DFT results

HSE06 predicts that Hf on C's site in C (space group Fd-3m) (in its lowest form at each charge) has an ε(+1/0) − E_VBM at ΔV/V = -1.5% (hydrostatic) of 0.513 eV, an ε(+1/0) − E_VBM at ΔV/V = +1.5% (hydrostatic) of 0.499 eV, an ε(+1/0) − E_VBM at -2% (001) biaxial strain, lowest-energy orientation of 0.446 eV, an ε(+1/0) − E_VBM at +2% (001) biaxial strain, lowest-energy orientation of 0.317 eV, an ε(+1/0) − E_VBM for the lowest-energy orientation under [110] uniaxial stress at -1% strain of 0.479 eV and an ε(+1/0) − E_VBM for the lowest-energy orientation under [110] uniaxial stress at +1% strain of 0.493 eV.

PBEsol on r²SCAN geometries gives Fe migration by the interstitial mechanism in Ta2AlC (space group P63/mmc) (remark: not checked against measurements) a migration energy in the (001) plane of 0.43 eV, an upper bound on the 3D migration barrier of 5.67 eV and a formation energy of the highest transition state for Fe migration, referenced to bulk Fe of 1.97 eV.

r²SCAN on HSE06 geometries predicts that a complex of Ca substituting for Ga and Li substituting for Ga (Ca_Ga–Li_Ga) in beta-Ga2O3 (space group #12) (charge -2, spin 1/2, on the Ga site with 4 O at a mean 1.84 Å and the Ga site with 6 O at a mean 2.00 Å, about C1 symmetry, nucleus: Ga with 6 O at 1.93 to 2.03 Å, 1.93 Å from the atom with the most spin) has a C_Q(⁶⁹Ga) of 10.1 MHz and a Voronoi spin population of the atom of -0.007 electrons.

HSE06 predicts that F on N's site next to Fe on Ga's site in wurtzite GaN (space group P63mc) (charge +1, spin 2, about Cs symmetry, nucleus: Ga with 4 N at 1.94 to 1.95 Å, 3.01 Å from the atom with the most spin, mean of 2 alike) has a C_Q(⁶⁹Ga) of -2.73 MHz, an EFG asymmetry parameter η of 0.14, a Voronoi spin population of the atom of 0.008 electrons, an integrated s spin density inside the atomic PAW sphere of 0.002 electrons, a N_p↑ − N_p↓ in the atom's PAW sphere of 0.003 electrons and a d-projected spin magnetization within the atom's PAW sphere of 0.003 electrons.